Within r²SCAN, monoclinic calcium iron titanium oxide (Ca4Fe2Ti2O11) in Cc is found to have a net moment of 0.00 μB/atom.
Within r²SCAN, tetragonal manganese cobalt tin arsenide (Mn3Co6Sn2As) in I4/mmm is found to have a density of 9.07 g/cm³, an energy above competing phases of 11 meV/atom, a cohesive energy of 4.11 eV/atom and a states at Fermi level of 0.29 per eV per atom.
monoclinic PtI3Cl in Cc was studied in r2SCAN+rVV10, where its energy of formation equals -0.23 eV/atom.
tetragonal strontium gold germanide (SrAu3Ge) in P4/nmm was studied in r²SCAN, where its bulk modulus equals 80 GPa.
tetragonal indium antimonide (InSb) in P4/mmm was studied in r²SCAN, where its energy of formation equals -0.07 eV/atom. As measured, InSb (cubic, F-43m) has a formation enthalpy of -30.5 kJ/mol (298 K).
orthorhombic molybdenum cobalt boride (MoCo2B4) in Immm was studied in r²SCAN, where its bulk modulus equals 322 GPa.
orthorhombic LiBO2 in Cmc2_1 was studied in PBEsol, where its energy of formation equals -2.42 eV/atom. As measured, LiBO2 (P21/c) has a formation enthalpy of -1032.2 kJ/mol (298.15 K).
Within r²SCAN, epsilon-FeO(OH) in Pmn21 is found to have a largest altermagnetic splitting of 0.52 eV, a mean altermagnetic splitting of 0.110 eV and a lead of the best altermagnetic order over the best other of 49.5 meV per magnetic atom.
Within HSEsol, rhombohedral CsTlGe2Br6 in R3m is found to have a volume of 34.7 Å³/atom.
Within r2SCAN+rVV10, tetragonal Cs2GeBrF5 in I4mm is found to have an energy of formation of -2.74 eV/atom.
In2ZrBr6 in I4/m was studied in r2SCAN+rVV10, where its calculated band gap equals 2.41 eV.
Within DD-r2SCANH with spin-orbit coupling, Cs2KScBr6 in Fm-3m is found to have a calculated band gap of 6.35 eV.
Within r²SCAN, LaMoN3 in R3c is found to have a calculated least direct gap of 1.75 eV.
Ag2SrSiTe4 in I-42m was studied in HSE06, where its net moment equals 0.00 μB/atom.
orthorhombic KOH·H2O in Cmc2_1 was studied in r2SCAN+rVV10, where its density equals 2.01 g/cm³, its energy above competing phases equals 27 meV/atom and its cohesive energy equals 3.58 eV/atom.
Within r2SCAN+rVV10, cubic K-Na-Bi compound K2NaBi in Fm-3m is found to have a volume of 37.0 Å³/atom.
Within HSE06, tetragonal Ac2Fe2O3Se2 in I4/mmm is found to have a calculated least direct gap of 2.89 eV.
Within r2SCAN+rVV10, monoclinic Hg2P2Se5S in Cc is found to have an energy given off on taking up O2 of 5.73 eV per molecule and a mass that the first step takes up as O2 of 4.5 %.
Within r²SCAN, tetragonal Ba2AgTeO6 in I4/m is found to have a largest atomic moment of 0.41 μB, a magnetisation of 0.00 T and a lead of parallel spins over the best other order of -10.3 meV per magnetic atom.
LiNiN in P4/mmm was studied in r²SCAN, where its volume equals 10.7 Å³/atom.
Within PBE, tetragonal manganese rhodium boride (Mn3RhB) in P4mm (spin-restricted) is found to have a volume of 11.1 Å³/atom.
Within r2SCAN+rVV10, monoclinic BaCuSeI in Cc is found to have a volume of 31.2 Å³/atom.
Within r2SCAN+rVV10, tetragonal rubidium zirconium iodide (Rb2ZrI6) in P4/mnc is found to have a density of 4.51 g/cm³, an energy above competing phases of -54 meV/atom and a cohesive energy of 3.22 eV/atom.
orthorhombic potassium bismuth copper sulfide (KBi2CuS4) in Cmc2_1 was studied in HSE06, where its calculated band gap equals 1.43 eV.